Relaxed structures from a DFT study of Pt on Zn's site in MgZn7Se8 (F-43m)

They can include metastable forms and reference structures, such as a clean host or a free molecule. Learned potentials proposed many of the starting structures, and made any amorphous part.

A periodic cell (Mg4PtSe32Zn27, charge +2), relaxed in r2SCAN with forces of up to 0.13 eV/Å left:
64
Lattice="0 11.4043 0 -11.4043 0 0 0 0 11.4043" pbc="T T T"
Zn -8.577 2.825 0.007
Zn -0.021 5.676 0.009
Zn -5.728 11.384 0.011
Se -4.282 1.447 1.43
Se -7.159 4.248 1.435
Se -1.438 4.266 1.435
Se -9.961 7.127 1.426
Se -4.219 7.187 1.417
Se -7.137 9.964 1.436
Se -1.448 9.956 1.441
Se -9.949 1.455 1.476
Zn -2.828 0.018 2.824
Zn -5.742 2.863 2.841
Zn -8.553 5.662 2.832
Zn -2.805 5.779 2.8
Zn -11.386 8.579 2.828
Zn -5.627 8.595 2.805
Zn -8.543 0.014 2.853
Zn -11.396 2.856 2.857
Se -9.928 4.253 4.248
Se -1.425 7.186 4.218
Se -4.218 9.977 4.219
Se -7.148 1.477 4.251
Se -1.436 1.451 4.279
Se -4.269 4.404 4.26
Se -7.005 7.124 4.264
Se -9.947 9.97 4.278
Zn -2.818 8.584 5.633
Mg -5.689 0 5.688
Zn -8.608 2.796 5.684
Zn -2.849 2.864 5.741
Mg 0.001 5.714 5.685
Zn -8.542 8.55 5.74
Zn -0.018 11.383 5.72
Pt -5.787 5.61 5.766
Se -4.292 7.11 7.012
Se -9.997 1.403 7.139
Se -4.256 1.477 7.146
Se -9.932 7.15 7.145
Se -7.149 9.953 7.15
Se -1.444 9.961 7.13
Se -7.195 4.217 7.219
Se -1.446 4.252 7.152
Zn -2.864 0.006 8.535
Zn -2.846 5.662 8.548
Zn -11.396 8.544 8.535
Zn -5.744 8.549 8.545
Zn -5.678 2.788 8.623
Zn -0.02 2.826 8.566
Zn -8.622 5.728 8.621
Zn -8.574 11.378 8.564
Se -1.48 1.448 9.939
Se -4.245 4.25 9.936
Se -1.431 7.127 9.948
Se -7.155 7.155 9.935
Se -9.953 9.925 9.941
Se -4.282 9.971 9.946
Se -7.148 1.398 9.993
Se -10.005 4.256 9.995
Mg -11.396 0.008 11.392
Zn -2.852 2.846 11.395
Mg -5.69 5.714 11.399
Zn -8.554 8.551 11.393
Zn -2.831 8.576 11.375

A periodic cell (Mg4PtSe32Zn27, charge +2, atomic moments summing to 1.5 μB), relaxed in r2SCAN with forces of up to 0.13 eV/Å left:
64
Lattice="0 11.4043 0 -11.4043 0 0 0 0 11.4043" pbc="T T T"
Zn -8.568 2.834 0.002
Zn -2.843 8.562 0.002
Se -4.275 1.429 1.424
Se -1.435 4.27 1.425
Se -9.976 7.129 1.421
Se -7.133 9.971 1.424
Se -1.453 9.953 1.438
Se -9.943 1.461 1.462
Se -7.155 4.249 1.452
Se -4.237 7.167 1.453
Zn -5.747 2.822 2.826
Zn -0.008 2.834 2.84
Zn -8.589 5.656 2.822
Zn -2.821 5.742 2.822
Zn -5.665 8.581 2.822
Zn -0.006 8.571 2.826
Zn -8.567 11.399 2.84
Zn -2.837 11.395 2.829
Se -7.162 1.455 4.238
Se -9.952 4.24 4.236
Se -1.446 7.17 4.229
Se -4.236 9.954 4.231
Se -1.422 1.415 4.269
Se -4.233 4.262 4.3
Se -7.15 7.166 4.291
Se -9.989 9.985 4.268
Zn -2.817 8.585 5.649
Mg -5.693 0.001 5.693
Zn -8.591 2.816 5.66
Pt -5.678 5.727 5.667
Mg 0.001 5.71 5.692
Zn -0.007 11.398 5.722
Zn -2.802 2.796 5.756
Zn -8.611 8.601 5.752
Se -9.972 1.429 7.134
Se -7.112 4.293 7.109
Se -4.265 7.123 7.108
Se -1.437 9.968 7.135
Se -4.239 1.449 7.163
Se -1.441 4.242 7.157
Se -9.956 7.166 7.162
Se -7.158 9.956 7.153
Zn -5.667 2.818 8.573
Zn -0.006 2.83 8.563
Zn -2.818 5.648 8.577
Zn -8.59 5.738 8.574
Zn -5.751 8.579 8.571
Zn -0.004 8.558 8.561
Zn -8.57 11.393 8.56
Zn -2.848 11.402 8.559
Se -1.463 1.454 9.943
Se -4.243 4.242 9.942
Se -7.16 7.16 9.94
Se -9.948 9.941 9.942
Se -7.136 1.432 9.965
Se -9.971 4.266 9.968
Se -1.431 7.131 9.973
Se -4.273 9.972 9.97
Mg -11.397 0.007 11.396
Zn -2.849 2.838 11.394
Mg -5.694 5.71 11.398
Zn -0.005 5.673 11.396
Zn -8.564 8.556 11.393
Zn -5.732 11.4 11.396

A periodic cell (Mg4PtSe32Zn27, charge +4), relaxed in r2SCAN:
64
Lattice="0 11.4043 0 -11.4043 0 0 0 0 11.4043" pbc="T T T"
Zn -2.834 2.825 0.002
Zn -8.58 8.567 -0.001
Zn -2.85 8.556 0.024
Se -4.272 1.426 1.427
Se -7.16 4.244 1.439
Se -1.436 4.275 1.427
Se -9.979 7.131 1.428
Se -7.132 9.966 1.426
Se -9.939 1.466 1.452
Se -4.255 7.151 1.462
Se -1.458 9.948 1.452
Zn -5.781 2.795 2.795
Zn -0.016 2.825 2.827
Zn -8.611 5.621 2.795
Zn -2.807 5.765 2.805
Zn -5.643 8.596 2.806
Zn -0.023 8.557 2.835
Zn -8.578 11.39 2.826
Zn -2.851 11.381 2.836
Se -7.164 1.438 4.223
Se -9.967 4.239 4.223
Se -1.459 7.155 4.246
Se -4.25 9.943 4.246
Se -1.438 1.421 4.266
Se -4.309 4.257 4.308
Se -7.148 7.094 4.308
Se -9.982 9.969 4.265
Zn -8.597 2.806 5.594
Zn -2.803 8.601 5.636
Zn -11.399 0.005 5.724
Mg -5.699 0.002 5.694
Mg -11.403 5.704 5.694
Pt -5.657 5.748 5.664
Zn -2.8 2.791 5.782
Zn -8.615 8.602 5.779
Se -7.049 4.356 7.027
Se -9.947 1.453 7.119
Se -4.295 7.108 7.142
Se -1.431 9.972 7.129
Se -4.23 1.437 7.164
Se -1.44 4.24 7.158
Se -9.969 7.172 7.162
Se -7.161 9.96 7.154
Zn -8.571 0.003 8.562
Zn -11.394 2.828 8.564
Zn -5.607 2.807 8.592
Zn -2.794 5.625 8.606
Zn -8.597 5.797 8.591
Zn -5.779 8.609 8.606
Zn -0.01 8.572 8.581
Zn -2.833 11.392 8.581
Se -7.13 1.452 9.944
Se -1.453 1.463 9.937
Se -9.95 4.274 9.944
Se -9.941 9.952 9.938
Se -4.231 4.242 9.955
Se -1.435 7.136 9.981
Se -7.16 7.172 9.955
Se -4.27 9.97 9.982
Mg -11.401 0.003 11.401
Zn -5.73 0.007 11.392
Zn -8.569 2.834 11.39
Zn -11.396 5.675 11.389
Mg -5.699 5.704 11.396

A periodic cell (Mg4PtSe32Zn27, atomic moments summing to 1.6 μB), relaxed in r2SCAN with forces of up to 0.26 eV/Å left:
64
Lattice="0 11.4043 0 -11.4043 0 0 0 0 11.4043" pbc="T T T"
Zn -8.562 2.84 0.009
Zn -0.017 5.697 0.008
Zn -5.708 11.386 0.009
Se -4.281 1.439 1.423
Se -7.156 4.245 1.446
Se -1.422 4.266 1.422
Se -9.964 7.121 1.425
Se -4.222 7.185 1.423
Se -7.14 9.981 1.42
Se -1.452 9.953 1.446
Se -9.948 1.458 1.468
Zn -2.837 0.016 2.835
Zn -2.823 5.738 2.812
Zn -11.388 8.568 2.833
Zn -5.668 8.584 2.814
Zn -8.543 0.014 2.857
Zn -11.392 2.861 2.86
Zn -5.696 2.881 2.862
Zn -8.522 5.703 2.862
Se -7.151 1.477 4.244
Se -9.928 4.252 4.245
Se -4.238 4.34 4.24
Se -7.063 7.165 4.24
Se -1.433 7.176 4.221
Se -4.228 9.971 4.223
Se -1.424 1.44 4.275
Se -9.964 9.982 4.274
Mg -5.695 0.006 5.694
Zn -8.596 2.807 5.711
Zn -2.864 2.874 5.694
Mg -11.399 5.709 5.692
Zn -8.529 8.54 5.692
Zn -2.83 8.573 5.663
Zn -0.02 11.384 5.705
Pt -5.805 5.598 5.784
Se -10.007 1.394 7.139
Se -4.247 1.476 7.149
Se -1.456 4.251 7.15
Se -9.928 7.157 7.148
Se -4.256 7.15 7.061
Se -7.151 9.945 7.148
Se -1.431 9.973 7.132
Se -7.25 4.154 7.262
Zn -2.862 0.01 8.534
Zn -2.869 5.702 8.524
Zn -11.392 8.542 8.534
Zn -5.702 8.534 8.526
Zn -8.559 11.378 8.549
Zn -5.705 2.803 8.603
Zn -0.023 2.841 8.55
Zn -8.601 5.698 8.603
Se -1.471 1.452 9.942
Se -4.242 4.247 9.935
Se -7.157 7.161 9.934
Se -9.95 9.934 9.942
Se -7.145 1.391 10.001
Se -10.012 4.258 10.001
Se -1.425 7.125 9.953
Se -4.28 9.981 9.953
Mg -11.398 0.006 11.396
Zn -2.855 2.853 11.395
Mg -5.695 5.71 11.397
Zn -8.552 8.546 11.394
Zn -2.834 8.572 11.371

A periodic cell (Mg4PtSe32Zn27, charge -2), relaxed in r2SCAN with forces of up to 0.13 eV/Å left:
64
Lattice="0 11.4043 0 -11.4043 0 0 0 0 11.4043" pbc="T T T"
Zn -2.866 2.845 0.008
Zn -0.023 5.692 0.005
Zn -8.561 8.533 0.014
Zn -2.867 8.536 0.016
Se -4.287 1.404 1.41
Se -9.945 1.46 1.445
Se -7.159 4.241 1.44
Se -1.417 4.26 1.417
Se -9.999 7.112 1.415
Se -7.144 9.992 1.414
Se -4.249 7.158 1.483
Se -1.458 9.943 1.456
Zn -0.015 2.832 2.853
Zn -5.693 2.89 2.886
Zn -8.507 5.7 2.892
Zn -2.856 5.669 2.876
Zn -0.008 8.528 2.858
Zn -5.737 8.554 2.873
Zn -8.571 11.392 2.854
Zn -2.875 11.392 2.857
Se -7.162 1.439 4.219
Se -9.967 4.239 4.219
Se -4.212 4.224 4.223
Se -7.196 7.212 4.216
Se -1.415 1.394 4.273
Se -1.467 7.17 4.256
Se -4.233 9.936 4.257
Se -10.018 9.999 4.272
Pt -6.116 5.318 5.33
Mg -5.695 0.009 5.699
Zn -0.005 0.004 5.732
Zn -8.484 2.921 5.671
Zn -2.842 2.873 5.668
Mg -11.395 5.709 5.699
Zn -8.543 8.576 5.672
Zn -2.893 8.509 5.793
Se -9.965 1.44 7.097
Se -4.327 7.078 7.08
Se -1.417 9.984 7.15
Se -4.239 1.485 7.158
Se -7.187 4.216 7.219
Se -1.454 4.258 7.166
Se -9.917 7.164 7.157
Se -7.147 9.952 7.168
Zn -8.548 0.018 8.527
Zn -2.869 0.007 8.547
Zn -11.388 2.858 8.526
Zn -2.89 5.782 8.509
Zn -11.393 8.531 8.548
Zn -5.624 8.513 8.51
Zn -5.731 2.865 8.57
Zn -8.538 5.672 8.571
Se -1.454 1.467 9.932
Se -4.221 4.252 9.943
Se -7.152 7.182 9.945
Se -9.935 9.947 9.934
Se -7.132 1.406 9.996
Se -10.003 4.277 9.997
Se -1.422 7.139 9.987
Se -4.264 9.98 9.986
Zn -8.547 2.862 11.393
Mg -5.696 5.707 11.397
Zn -5.714 11.383 11.401
Mg -0.001 11.401 11.392

A periodic cell (Mg4PtSe32Zn27, charge -1, atomic moments summing to 0.8 μB), relaxed in r2SCAN with forces of up to 0.21 eV/Å left:
64
Lattice="0 11.4043 0 -11.4043 0 0 0 0 11.4043" pbc="T T T"
Zn -0.01 5.692 0.011
Zn -5.705 11.394 0.013
Se -4.266 1.426 1.419
Se -7.163 4.237 1.424
Se -1.423 4.268 1.428
Se -9.989 7.143 1.401
Se -4.223 7.185 1.423
Se -7.137 9.986 1.417
Se -9.943 1.462 1.462
Se -1.447 9.963 1.46
Zn -5.684 2.882 2.846
Zn -8.545 5.717 2.817
Zn -2.87 5.701 2.837
Zn -5.714 8.538 2.833
Zn -8.538 0.012 2.862
Zn -2.855 -0.001 2.864
Zn -11.392 2.864 2.868
Zn -11.401 8.556 2.856
Se -7.151 1.481 4.239
Se -9.922 4.252 4.237
Se -4.31 4.331 4.242
Se -7.113 7.102 4.188
Se -1.46 7.165 4.229
Se -4.241 9.934 4.235
Se -1.432 1.445 4.277
Se -9.96 9.978 4.275
Mg -5.691 0.009 5.69
Zn -8.572 2.831 5.73
Zn -2.894 2.913 5.669
Mg -11.391 5.712 5.688
Zn -8.495 8.506 5.658
Zn -2.849 8.545 5.728
Zn -0.013 11.392 5.694
Pt -5.785 5.664 5.793
Se -10.005 1.393 7.127
Se -1.457 4.259 7.142
Se -9.914 7.155 7.15
Se -7.139 9.933 7.141
Se -1.412 9.992 7.133
Se -4.25 1.491 7.151
Se -7.214 4.171 7.205
Se -4.198 7.163 7.163
Zn -2.855 0.025 8.529
Zn -0.014 2.855 8.526
Zn -5.656 8.538 8.534
Zn -11.378 8.55 8.53
Zn -8.541 11.382 8.526
Zn -5.731 2.846 8.585
Zn -8.558 5.663 8.572
Zn -2.836 5.734 8.552
Se -1.457 1.468 9.937
Se -4.233 4.252 9.934
Se -7.153 7.164 9.925
Se -9.935 9.948 9.936
Se -7.135 1.388 9.99
Se -10.008 4.263 9.989
Se -1.387 7.144 9.982
Se -4.264 10.008 9.972
Mg -11.395 0.008 11.393
Zn -8.557 2.838 11.385
Zn -2.855 2.862 11.393
Mg -5.694 5.711 11.391
Zn -8.539 8.547 11.387
Zn -2.828 8.577 11.38

A periodic cell (Mg4PtSe32Zn27, charge +1, atomic moments summing to 0.8 μB), relaxed in r2SCAN with forces of up to 0.16 eV/Å left:
64
Lattice="0 11.4043 0 -11.4043 0 0 0 0 11.4043" pbc="T T T"
Zn -8.564 2.821 0.002
Zn -2.854 2.819 0
Zn -0.011 5.709 0.003
Zn -8.553 8.588 0.016
Zn -5.722 11.383 0.007
Se -4.283 1.423 1.439
Se -7.161 4.244 1.427
Se -1.405 4.252 1.401
Se -9.97 7.142 1.42
Se -4.219 7.193 1.409
Se -9.934 1.441 1.472
Se -7.118 9.971 1.464
Se -1.453 9.964 1.451
Zn -2.737 5.798 2.735
Zn -5.722 2.879 2.837
Zn -8.584 5.657 2.811
Zn -5.669 8.524 2.847
Zn -11.372 8.597 2.837
Zn -8.525 0.023 2.88
Zn -0.006 2.819 2.85
Zn -2.865 11.382 2.859
Se -9.962 4.238 4.228
Se -4.168 4.391 4.157
Se -1.412 7.194 4.217
Se -4.251 9.928 4.248
Se -1.447 1.424 4.277
Se -7.145 1.513 4.267
Se -7.096 7.04 4.269
Se -9.937 9.978 4.29
Mg -5.692 0.013 5.688
Zn -8.593 2.87 5.706
Zn -2.854 2.88 5.709
Pt -5.709 5.511 5.708
Mg -11.397 5.713 5.69
Zn -8.536 8.52 5.728
Zn -2.852 8.523 5.667
Zn -0.017 11.384 5.715
Se -9.979 1.411 7.125
Se -4.271 1.512 7.142
Se -4.273 7.04 7.095
Se -7.135 9.931 7.134
Se -1.468 9.97 7.115
Se -1.437 4.242 7.15
Se -7.246 4.326 7.244
Se -9.962 7.177 7.169
Zn -2.883 0.023 8.521
Zn -5.731 8.52 8.537
Zn -0.018 8.587 8.545
Zn -8.542 11.381 8.534
Zn -0.013 2.821 8.552
Zn -5.71 2.869 8.591
Zn -2.814 5.657 8.58
Zn -8.667 5.753 8.665
Se -1.476 1.44 9.93
Se -9.938 9.95 9.933
Se -4.291 9.977 9.935
Se -7.133 1.411 9.973
Se -10.021 4.248 10.011
Se -4.231 4.238 9.958
Se -1.425 7.144 9.964
Se -7.173 7.177 9.962
Mg -11.396 0.009 11.392
Mg -5.692 5.713 11.394
Zn -2.839 8.597 11.371

A periodic cell (Mg4PtSe32Zn27, charge +1, atomic moments summing to 2.3 μB), relaxed in r2SCAN with forces of up to 0.17 eV/Å left:
64
Lattice="0 11.4043 0 -11.4043 0 0 0 0 11.4043" pbc="T T T"
Zn -2.848 8.55 0.014
Se -4.275 1.419 1.42
Se -9.944 1.462 1.45
Se -7.161 4.243 1.447
Se -1.426 4.267 1.416
Se -9.985 7.129 1.421
Se -1.453 9.949 1.446
Se -7.137 9.978 1.415
Se -4.245 7.159 1.457
Zn -5.738 2.819 2.822
Zn -0.007 2.833 2.837
Zn -8.584 5.665 2.822
Zn -2.823 5.726 2.821
Zn -5.678 8.582 2.82
Zn -0.018 8.552 2.84
Zn -8.571 11.397 2.835
Zn -2.849 11.385 2.837
Se -7.168 1.446 4.231
Se -9.957 4.236 4.232
Se -7.157 7.155 4.25
Se -1.458 7.161 4.241
Se -4.242 9.947 4.24
Se -1.43 1.418 4.267
Se -4.251 4.248 4.251
Se -9.986 9.975 4.266
Zn -11.401 0.004 5.71
Mg -5.699 0.003 5.696
Zn -8.574 2.829 5.664
Zn -2.824 2.817 5.737
Mg -11.401 5.705 5.696
Pt -5.684 5.723 5.684
Zn -8.586 8.583 5.737
Zn -2.823 8.581 5.675
Se -9.97 1.435 7.127
Se -7.129 4.273 7.129
Se -1.42 9.981 7.131
Se -4.233 1.445 7.164
Se -1.451 4.246 7.156
Se -9.956 7.168 7.161
Se -4.25 7.155 7.156
Se -7.161 9.955 7.158
Zn -5.664 2.825 8.57
Zn -0.001 2.845 8.553
Zn -8.576 5.74 8.571
Zn -2.822 5.666 8.583
Zn -5.738 8.584 8.582
Zn -0.003 8.556 8.564
Zn -8.566 11.402 8.555
Zn -2.839 11.397 8.567
Se -1.452 1.46 9.94
Se -9.948 9.948 9.941
Se -7.135 1.434 9.962
Se -4.238 4.24 9.951
Se -9.97 4.272 9.962
Se -1.425 7.131 9.982
Se -7.163 7.167 9.95
Se -4.27 9.977 9.982
Mg -11.4 0.004 11.397
Zn -5.72 0.003 11.392
Zn -8.561 2.844 11.396
Zn -2.846 2.833 11.398
Zn -11.401 5.684 11.395
Mg -5.7 5.705 11.399
Zn -8.572 8.556 11.398

A periodic cell (Mg4PtSe32Zn27, charge +3, atomic moments summing to 0.8 μB), relaxed in r2SCAN:
64
Lattice="0 11.4043 0 -11.4043 0 0 0 0 11.4043" pbc="T T T"
Zn -2.841 8.564 0.012
Se -4.274 1.431 1.428
Se -7.161 4.244 1.436
Se -1.434 4.272 1.424
Se -9.973 7.129 1.427
Se -4.239 7.166 1.45
Se -7.132 9.97 1.424
Se -1.45 9.954 1.446
Se -9.943 1.461 1.457
Zn -5.775 2.808 2.809
Zn -0.011 2.83 2.832
Zn -8.597 5.629 2.809
Zn -2.814 5.755 2.81
Zn -5.65 8.59 2.811
Zn -0.016 8.56 2.832
Zn -8.573 11.393 2.831
Zn -2.844 11.388 2.833
Se -7.168 1.448 4.234
Se -9.957 4.236 4.234
Se -1.453 7.166 4.236
Se -4.239 9.951 4.236
Se -1.435 1.427 4.27
Se -4.283 4.296 4.277
Se -7.108 7.121 4.277
Se -9.977 9.969 4.269
Zn -8.592 2.812 5.645
Zn -2.813 8.591 5.647
Zn -11.403 0.001 5.728
Mg -5.693 0.003 5.689
Mg -11.402 5.71 5.69
Pt -5.672 5.732 5.674
Zn -2.812 2.809 5.77
Zn -8.595 8.592 5.769
Se -9.967 1.435 7.129
Se -7.099 4.305 7.095
Se -4.277 7.126 7.11
Se -1.431 9.973 7.129
Se -4.239 1.451 7.162
Se -1.441 4.246 7.157
Se -9.953 7.164 7.161
Se -7.156 9.961 7.155
Zn -11.403 2.828 8.567
Zn -5.652 2.811 8.588
Zn -2.81 5.632 8.595
Zn -8.593 5.751 8.588
Zn -5.771 8.593 8.595
Zn -0.004 8.565 8.566
Zn -8.573 11.401 8.566
Zn -2.839 11.399 8.566
Se -1.46 1.459 9.939
Se -4.242 4.24 9.948
Se -7.163 7.161 9.947
Se -9.945 9.943 9.94
Se -7.135 1.433 9.963
Se -9.97 4.27 9.963
Se -1.431 7.134 9.972
Se -4.271 9.972 9.972
Mg -11.398 0.005 11.395
Zn -5.731 0.001 11.397
Zn -8.574 2.83 11.395
Zn -2.842 2.833 11.399
Mg -5.693 5.71 11.4
Zn 0.001 5.674 11.396
Zn -8.571 8.56 11.398

A periodic cell (Mg4PtSe32Zn27, charge +2), relaxed in r2SCAN with forces of up to 0.15 eV/Å left:
64
Lattice="0 11.4043 0 -11.4043 0 0 0 0 11.4043" pbc="T T T"
Mg -0.014 0.036 0.019
Zn -2.828 8.572 0.018
Se -4.275 1.433 1.422
Se -7.102 4.284 1.425
Se -9.96 7.151 1.398
Se -7.143 9.997 1.425
Se -9.89 1.615 1.454
Se -1.333 4.236 1.451
Se -4.207 7.16 1.468
Se -1.439 9.968 1.475
Zn -5.696 2.875 2.827
Zn -8.5 5.746 2.765
Zn -11.393 8.544 2.83
Zn -2.929 11.338 2.817
Zn -8.544 0.009 2.893
Pt -0.073 2.736 2.943
Zn -2.846 5.703 2.898
Zn -5.724 8.527 2.867
Se -9.907 4.217 4.104
Se -7.142 1.479 4.225
Se -1.443 7.169 4.231
Se -1.553 1.391 4.348
Se -4.275 4.277 4.272
Se -7.154 7.121 4.288
Se -4.263 9.908 4.254
Se -9.996 10.001 4.256
Zn -8.537 2.805 5.708
Zn -5.7 5.711 5.702
Mg -0.018 5.677 5.669
Zn -2.862 8.523 5.717
Zn -8.575 8.572 5.705
Mg -5.702 11.4 5.702
Zn -2.949 2.89 5.798
Zn -11.394 11.36 5.751
Se -9.991 1.441 7.114
Se -1.444 4.233 7.15
Se -7.138 4.282 7.109
Se -4.281 7.116 7.14
Se -9.962 7.156 7.131
Se -7.175 9.952 7.149
Se -1.442 9.961 7.141
Se -4.275 1.439 7.208
Zn -8.548 5.736 8.526
Zn -2.833 5.695 8.54
Zn -5.712 8.568 8.539
Zn -8.571 11.39 8.538
Zn -5.728 2.833 8.579
Zn -11.393 2.873 8.561
Zn -0.019 8.532 8.571
Zn -2.862 11.381 8.58
Se -1.444 1.467 9.931
Se -4.215 4.24 9.941
Se -9.957 4.305 9.949
Se -7.16 7.179 9.926
Se -7.149 1.409 9.983
Se -1.434 7.109 10.002
Se -9.962 9.968 9.951
Se -4.278 9.963 9.994
Zn -8.482 2.95 11.347
Zn -2.857 2.801 11.383
Zn -11.352 5.72 11.381
Mg -5.664 5.743 11.368
Zn -8.549 8.575 11.372
Zn -5.7 11.396 11.4

A periodic cell (Mg4PtSe32Zn27, charge +2, atomic moments summing to 1.5 μB), relaxed in r2SCAN with forces of up to 0.13 eV/Å left:
64
Lattice="0 11.4043 0 -11.4043 0 0 0 0 11.4043" pbc="T T T"
Mg -0.026 0.015 0.007
Se -4.294 1.417 1.415
Se -7.131 4.255 1.447
Se -1.469 4.302 1.407
Se -9.987 7.127 1.423
Se -4.243 7.192 1.447
Se -7.145 9.972 1.421
Se -9.876 1.488 1.506
Se -1.444 9.952 1.466
Pt -11.398 2.896 2.809
Zn -5.694 2.857 2.845
Zn -8.506 5.744 2.788
Zn 0 8.55 2.849
Zn -2.89 11.372 2.805
Zn -2.923 5.75 2.898
Zn -5.71 8.56 2.876
Zn -8.505 11.356 2.931
Se -7.121 1.452 4.249
Se -9.877 4.202 4.212
Se -1.453 7.157 4.226
Se -1.412 1.446 4.256
Se -4.296 4.288 4.286
Se -7.145 7.13 4.289
Se -4.219 9.936 4.252
Se -9.978 9.964 4.28
Zn -8.506 2.77 5.748
Zn -2.889 2.896 5.731
Zn -5.719 5.72 5.728
Mg -0.028 5.695 5.688
Zn -2.839 8.533 5.715
Zn -8.565 8.55 5.733
Zn -11.365 11.381 5.722
Mg -5.674 11.384 5.721
Se -9.979 1.422 7.14
Se -7.146 4.282 7.133
Se -4.279 7.137 7.13
Se -1.428 9.994 7.113
Se -4.219 1.451 7.17
Se -1.446 4.236 7.154
Se -9.962 7.149 7.152
Se -7.164 9.945 7.162
Zn -5.71 2.825 8.545
Zn -2.843 5.712 8.527
Zn -0.02 8.564 8.541
Zn 0 2.854 8.554
Zn -8.576 5.718 8.564
Zn -5.718 8.552 8.554
Zn -8.565 11.374 8.556
Zn -2.84 11.391 8.573
Se -1.452 1.476 9.949
Se -4.241 4.254 9.917
Se -7.176 7.169 9.937
Se -7.144 1.414 9.977
Se -9.987 4.278 9.98
Se -1.433 7.138 9.968
Se -9.962 9.954 9.957
Se -4.279 9.976 9.97
Zn -2.919 2.804 11.358
Zn -8.507 2.912 11.364
Zn -11.387 5.739 11.367
Mg -5.693 5.727 11.38
Zn -8.575 8.543 11.387
Zn -2.841 8.579 11.394
Zn -5.719 11.376 11.387

A periodic cell (Mg4PtSe32Zn27, charge +4), relaxed in r2SCAN with forces of up to 0.13 eV/Å left:
64
Lattice="0 11.4043 0 -11.4043 0 0 0 0 11.4043" pbc="T T T"
Se -4.301 1.419 1.414
Se -9.98 7.121 1.434
Se -1.444 9.923 1.445
Se -7.135 9.964 1.422
Se -7.142 4.231 1.47
Se -1.469 4.235 1.502
Se -4.231 7.165 1.465
Se -9.917 1.468 1.567
Zn -2.925 11.312 2.735
Zn -8.455 5.782 2.781
Zn -0.015 8.528 2.848
Zn -5.703 2.826 2.859
Pt -11.375 2.905 2.862
Zn -5.686 8.555 2.882
Zn -2.932 5.753 2.96
Zn -8.488 11.314 2.961
Se -1.412 1.472 4.142
Se -9.86 4.221 4.217
Se -1.459 7.168 4.248
Se -7.136 1.444 4.256
Se -4.311 4.269 4.287
Se -7.118 7.138 4.301
Se -9.99 9.946 4.28
Se -4.208 9.949 4.259
Zn -2.899 2.912 5.739
Zn -5.704 5.712 5.743
Mg -0.019 5.72 5.712
Zn -8.555 8.541 5.743
Zn -2.844 8.54 5.736
Zn -11.351 11.363 5.724
Mg -5.676 11.384 5.735
Zn -8.469 2.767 5.778
Se -9.984 1.427 7.122
Se -1.438 4.229 7.142
Se -4.269 7.13 7.146
Se -1.421 9.996 7.123
Se -4.205 1.452 7.168
Se -7.126 4.285 7.155
Se -9.942 7.151 7.177
Se -7.155 9.932 7.174
Zn -0.016 2.833 8.546
Zn -2.828 5.685 8.537
Zn -8.559 11.374 8.548
Zn -5.684 2.825 8.567
Zn -8.564 5.705 8.584
Zn -5.705 8.538 8.579
Zn -0.003 8.552 8.572
Zn -2.84 11.388 8.578
Se -4.22 4.248 9.942
Se -7.148 1.417 9.987
Se -1.449 1.469 9.951
Se -9.998 4.251 9.99
Se -1.421 7.099 9.99
Se -7.166 7.156 9.951
Se -9.943 9.956 9.959
Se -4.267 9.972 9.986
Zn -2.91 2.772 11.36
Zn -8.51 2.907 11.375
Zn -11.356 5.717 11.386
Mg -5.693 5.705 11.398
Zn -8.563 8.537 11.381
Zn -2.846 8.527 11.391
Zn -5.723 11.37 11.385
Mg -0.029 11.398 11.402

A periodic cell (Mg4PtSe32Zn27, atomic moments summing to 1.6 μB), relaxed in r2SCAN with forces of up to 0.18 eV/Å left:
64
Lattice="0 11.4043 0 -11.4043 0 0 0 0 11.4043" pbc="T T T"
Mg -11.396 0.039 0.021
Zn -5.697 0.007 0.002
Zn -2.825 2.854 0.016
Zn -2.831 8.572 0.009
Se -4.264 1.429 1.423
Se -9.897 1.53 1.43
Se -7.117 4.272 1.43
Se -1.364 4.294 1.407
Se -9.96 7.152 1.411
Se -7.132 9.991 1.422
Se -4.219 7.167 1.461
Se -1.445 9.965 1.465
Zn -8.557 0.03 2.846
Zn -5.688 2.868 2.835
Zn -8.517 5.723 2.811
Zn -2.825 5.685 2.847
Zn -5.727 8.529 2.849
Zn -11.394 8.561 2.845
Zn -2.901 11.356 2.855
Pt -0.097 2.734 2.955
Se -7.14 1.47 4.231
Se -9.904 4.263 4.173
Se -1.447 7.165 4.231
Se -4.265 4.281 4.273
Se -7.139 7.131 4.285
Se -4.272 9.901 4.254
Se -9.983 10.005 4.263
Se -1.566 1.309 4.399
Mg -5.701 -0.001 5.703
Zn -8.56 2.852 5.672
Mg -11.397 5.679 5.664
Zn -5.7 5.702 5.694
Zn -2.852 8.525 5.709
Zn -8.575 8.57 5.693
Zn -0.014 11.363 5.744
Zn -2.903 2.849 5.752
Se -9.983 1.438 7.106
Se -1.448 4.24 7.145
Se -7.133 4.279 7.113
Se -4.281 7.12 7.135
Se -9.96 7.166 7.138
Se -4.273 1.449 7.205
Se -1.443 9.949 7.157
Se -7.176 9.951 7.154
Zn -8.573 0.006 8.538
Zn -11.395 2.858 8.547
Zn -8.558 5.723 8.525
Zn -2.832 5.696 8.539
Zn -5.713 8.563 8.544
Zn -5.728 2.855 8.576
Zn -0.005 8.535 8.571
Zn -2.853 11.397 8.579
Se -1.448 1.47 9.94
Se -4.221 4.241 9.941
Se -7.169 7.175 9.932
Se -9.961 9.967 9.941
Se -7.135 1.415 9.973
Se -9.959 4.292 9.953
Se -1.431 7.125 9.984
Se -4.28 9.971 9.986
Zn -8.513 2.892 11.377
Zn -11.368 5.723 11.383
Mg -5.672 5.733 11.376
Zn -8.559 8.58 11.384
